With hybrid DFT (HSE06), we obtain for an O vacancy in amorphous InGaZnO4 (mean over 5 sites with 1 In + 3 Zn around the O site, Fermi level at the conduction band minimum, against ½O2) (remark: a learned potential made the glass; not checked against measurements; some of its traps are shallow in r2SCAN, and may ionise in a larger cell) a formation energy (charge 0) of 3.37 eV.
Calculations on MoO2Cl2 on clean Cu(100) (undissociated, 0.99 molecules/nm²) with r2SCAN+rVV10 (remark: at best metastable, as a reacted form is lower in r2SCAN+rVV10) yield a deformation energy of the surface of 0.16 eV, a deformation energy of the adsorbate of 2.35 eV, an interaction energy of the deformed adsorbate and surface of -4.61 eV, a nonlocal dispersion term of the adsorption energy of -0.54 eV, a zero-point energy change on adsorption of 0.00 eV and a highest harmonic wavenumber of the adsorbate of 852 cm-1.
With r2SCAN+rVV10, we obtain for a free-standing (101) film of 2 cation layers cut from tetragonal (P42/nmc) Hf0.5Zr0.5O2 (indexed on a 3.6 × 3.6 × 5.2 Å cell, Hf and Zr in alternate planes, in-plane lattice relaxed, with areas as cut, bare) (remark: not checked against measurements; the film left that phase as it relaxed, and what it became depends on the search) an effective coordination number in cation layer 1 (counted from the surface, mean of both faces) of 6.9.
Calculations on in-plane C_Se + V_Se pair in a suspended 2H-WSe2 monolayer with rev-vdW-DF2 (remark: a lower bound, as the guest's own compounds aren't counted; not checked against measurements) yield a formation energy when neutral (W-rich, with C from graphite) of 4.13 eV and a formation energy when neutral (Se-rich, with C from graphite) of 5.61 eV.
With CCSD(T)//ωB97X-D3(BJ), we obtain for the gas-phase dissociative electron attachment e⁻ + AlMe2(iPr) → AlMe2 + iPr⁻ (remark: not checked against measurements) a thermochemical threshold energy at 0 K of 3.33 eV.
With rev-vdW-DF2, we obtain for an ordered monolayer of the amine C10H6F17N (R-NH2 → RNH2*, R = 1H,1H,2H,2H-perfluorodecyl) on HfO2(001) (monoclinic, clean surface) (areal density 2.53 nm⁻², 2-molecule supercell) (remark: this kind of calculation missed its lab check; such tilts were far too large; includes a rearrangement of the surface) a mean tilt of the tails from the surface normal of 48.5 degrees.
With LAK on r2SCAN geometries, we obtain for an O atom (bonded to 2 Ga and 1 Zn; 1.93 Å from the defect) at interstitial H (charge -1; as a hydroxyl; nearest metals Zn at 2.5 Å, Ga at 2.6 Å, Zn at 2.6 Å, Zn at 2.6 Å and Zn at 2.6 Å) in amorphous GaZnO_x (Ga/Zn = 1/1) (remark: such values missed their lab check; a learned potential made the glass; it may ionize in a larger cell; metals trap two of the electrons, and in HSE06 such forms are almost never as stable as charge +1; includes a lasting rearrangement of the glass) a quadrupole coupling C_Q of ¹⁷O of 4.86 MHz.
With hybrid DFT (HSE06), we obtain for a germanium vacancy (V_Ge) in rutile germanium(IV) oxide (charge 0, spin 1, about Cs symmetry, nucleus: O with 3 Ge at 1.85 to 1.94 Å, 3.7 Å from the atom with the most spin, mean of 2 alike) (remark: a lower, rearranged state exists; the state is in doubt; the ground state is unsure) a net p spin on the atom (in its PAW sphere) of 0.010 electrons.